Within r²SCAN+rVV10, the band of the umbrella of CH3 bonded to N (4 modes per cell) at the reacting site after the step Hf(NEtMe)4 → Hf(NEtMe)3* + NEtMe* on p(2×2) asymmetric-dimer phase of bare Si(100) (1.2 nm² supercell) (remark: the product may have lower forms) is found to have a harmonic band position averaged over modes with intensities as weights of 1413 cm^-1.
Within rev-vdW-DF2, the band of the Al-O stretch of OH bonded to two Al (mixed with the bend of OH bonded to two Al; motion of the slab's own bonds; the higher in wavenumber of 2 such; one mode per cell) at the reacting site after the step O-H* + MoOCl4 → O-MoOCl3* + HCl on hydroxylated (0001) surface of α-Al2O3 at a bridging OH coverage of 15.3 nm⁻² (1.4 nm² supercell) (remark: such values missed their lab check in r2SCAN+rVV10; the product may have lower forms; less sure, as it couples to atoms that were held) is found to have a harmonic frequency of 711 cm^-1.
Within HSE06 at r²SCAN's lattice, Fe on Ga's site next to interstitial H in wurtzite GaN (P63mc) (charge +1, C3v symmetry, local vibrational mode: the 2nd highest of 3, a bend or wag of H across its bond to N, 2-fold degenerate) is found to have a harmonic vibrational frequency of 800 cm^-1.
The F–C complex (F_O–C_Si) in α-quartz SiO2 (#154) (charge 0, C1 symmetry, local vibrational mode: the highest of 4, mainly a stretch of O-C) was studied in RPBE at r²SCAN's lattice (remark: its lab check passed, but had no case like this), where its harmonic vibrational frequency equals 1263 cm^-1.
The Ti–C complex (Ti_Hf–C_O) in monoclinic HfO2 (#14) (charge +2, at a 3-fold site of O, C1 symmetry, local vibrational mode: the only one) was studied in HSE06 at r²SCAN's lattice (remark: its lab check passed, but had no case like this), where its harmonic vibrational frequency equals 957 cm^-1.
Within HSE06 at r²SCAN's lattice, B replacing Si (B_Si) in sinoite (Si2N2O) (charge -1, C1 symmetry, local vibrational mode: the 2nd highest of 3, mostly of atoms other than the defect's B, in a phonon gap) (remark: its lab check passed, but had no case like this) is found to have a harmonic vibrational frequency of 848 cm^-1.
The H–Ta complex (H_i–Ta_Hf) in ordered Hf0.5Zr0.5O2 (#7) (polar orthorhombic phase, Hf and Zr in alternate (001) planes, charge 0, C1 symmetry, local vibrational mode: the 3rd highest of 3) was studied in PBEsol at r²SCAN's lattice, where its harmonic vibrational frequency equals 1119 cm^-1.
Interstitial C in monoclinic ZrO2 (P21/c) (charge +2, C1 symmetry, local vibrational mode: the highest of 3) was studied in PBEsol at r²SCAN's lattice (remark: its lab check passed, but had no case like this), where its harmonic vibrational frequency equals 1254 cm^-1.
Within r²SCAN, the F–C complex (F_C–C_Si) in 4H-SiC (4H polytype, charge 0, Cs symmetry, local vibrational mode: the only one, mostly of atoms other than the defect's C and F, in a phonon gap) (remark: its lab check passed, but had no case like this) is found to have a harmonic vibrational frequency of 685 cm^-1 and a harmonic frequency with ¹³C substituted for ¹²C at the defect C atom of 684 cm^-1.
Within r²SCAN+rVV10, the band of the Si-Si stretch of SiH2 bonded to two Si (mixed with the motion of the slab's own bonds; Si-Si stretch of SiH2 bonded to Si; one mode per cell) at the reacting site after the step Si2H6(g) → Si2H5* + H* (at the two atoms of one dimer (bare Si and bare Si)) on clean Si0.75Ge0.25(001)-2×1 (2.4 nm² supercell) (remark: the product may have lower forms) is found to have a harmonic frequency of 460 cm^-1.
Within r²SCAN, the O–W complex (O_i–W_In) in ZnGaInO4 (#10) (Ga and Zn ordered in rows, charge +3, C1 symmetry, local vibrational mode: the only one found about its light atoms, mainly a stretch of O-O) (remark: its lab check passed, but had no case like this; further local modes may be missing) is found to have a harmonic vibrational frequency of 987 cm^-1, a harmonic frequency ω with the defect oxygen atom labeled as ¹⁸O instead of ¹⁶O of 956 cm^-1 and a harmonic wavenumber after ¹⁶O → ¹⁸O isotope substitution at an O site 1.43 Å from the defect O atom of 964 cm^-1.
N on O's site next to Si on In's site in bixbyite In2O3 (Ia-3) (charge +3, C1 symmetry, local vibrational mode: the highest of 6, mainly a stretch of O-N) was studied in HSE06 at r²SCAN's lattice (remark: its lab check passed, but had no case like this), where its harmonic vibrational frequency equals 1156 cm^-1.
Within GGA-PBEsol, the band of the Si-N stretch of NH2 bonded to Si (mixed with the motion of the slab's own bonds; 3 modes per cell) at the reacting site before the step N-H* + Hf(OMe)4 → N-Hf(OMe)3* + MeOH on (0001) surface of β-Si3N4 bearing 6.0 NH2 and 6.0 NH per square nanometer (1.5 nm² supercell) (remark: such values missed their lab check in r2SCAN+rVV10) is found to have a harmonic band position averaged over modes with intensities as weights of 821 cm^-1.
gaseous SbOCl2⁺ (singlet, rearranged, cation of: dichlorooxoantimony) was studied in ωB97X-D3(BJ), where its harmonic frequency ω_1 (of 6 modes, lowest first) equals 100 cm^-1, its harmonic frequency ω_2 (of 6 modes, lowest first) equals 191 cm^-1, its harmonic frequency ω_3 (of 6 modes, lowest first) equals 245 cm^-1, its harmonic frequency ω_4 (of 6 modes, lowest first) equals 452 cm^-1, its harmonic frequency ω_5 (of 6 modes, lowest first) equals 590 cm^-1 and its harmonic frequency ω_6 (of 6 modes, lowest first) equals 752 cm^-1.
B replacing Ge (B_Ge) in zinc blende Si0.5Ge0.5 (#216) (an ordered alloy, charge -1, Td symmetry, local vibrational mode: the highest of 2, 3-fold degenerate) was studied in RPBE at r²SCAN's lattice, where its harmonic frequency calculated in the 64-atom host supercell with one k-point equals 610 cm^-1.
The band of the O-H stretch of OH bonded to Ge (4 modes per cell) on (2×1)-reconstructed Ge(100) surface with each dimer capped by one OH and one H and all OH on the same side of the row (1.3 nm² supercell) was studied in r²SCAN+rVV10, where its harmonic band position averaged over modes with intensities as weights equals 3758 cm^-1, its Morse-estimated fundamental ν_01 equals 3570 cm^-1 and its harmonic frequency with H replaced by D equals 2736 cm^-1.
The band of the skeletal bend at Mo bonded to C, Cl and two O (mixed with the Mo-Cl stretch of Cl bonded to Mo; one mode per cell) at the reacting site after the step C-H* + MoO2Cl2 → C-MoO2Cl* + HCl on diamond (111) face with all top-layer carbon atoms singly terminated by hydrogen (0.9 nm² supercell) was studied in GGA-PBEsol (remark: the product may have lower forms; less sure, as it couples to atoms that were held), where its harmonic frequency equals 347 cm^-1.
gaseous Fe(OH) (name: hydroxoiron) was studied in ωB97X-D3(BJ) (remark: a ground state's spin is unsure), where its harmonic frequency ω_1 (of 3 modes, lowest first) equals 370 cm^-1, its harmonic frequency ω_2 (of 3 modes, lowest first) equals 693 cm^-1 and its harmonic frequency ω_3 (of 3 modes, lowest first) equals 3955 cm^-1.
The band of the bend of CH bonded to two C and Ru (mixed with the bend of NH bonded to C and Ru; C-C stretch of CH bonded to two C and Ru; the 7th highest in wavenumber of 7 such; 5 modes per cell) at the reacting site after the step aniline → NHPh* + H* (aniline dissociates at a bond to H) on pristine Ru(0001) (1.0 nm² supercell) was studied in rev-vdW-DF2 (remark: such values missed their lab check in r2SCAN+rVV10; the product may have lower forms), where its harmonic band position averaged over modes with intensities as weights equals 763 cm^-1.
Within ωB97X-D3(BJ), gaseous FNO2⁻ (doublet, much stretched, anion of: nitryl fluoride) is found to have a harmonic frequency ω_1 (of 6 modes, lowest first) of 213 cm^-1, a harmonic frequency ω_2 (of 6 modes, lowest first) of 255 cm^-1, a harmonic frequency ω_3 (of 6 modes, lowest first) of 487 cm^-1, a harmonic frequency ω_4 (of 6 modes, lowest first) of 779 cm^-1, a harmonic frequency ω_5 (of 6 modes, lowest first) of 1355 cm^-1 and a harmonic frequency ω_6 (of 6 modes, lowest first) of 1606 cm^-1.
gaseous WCl2⁻ (quartet, anion of: tungsten dichloride) was studied in ωB97X-D3(BJ) (remark: a ground state's spin is unsure), where its harmonic frequency ω_1 (of 4 modes, lowest first) equals 44 cm^-1, its harmonic frequency ω_2 (of 4 modes, lowest first) equals 72 cm^-1, its harmonic frequency ω_3 (of 4 modes, lowest first) equals 332 cm^-1 and its harmonic frequency ω_4 (of 4 modes, lowest first) equals 337 cm^-1.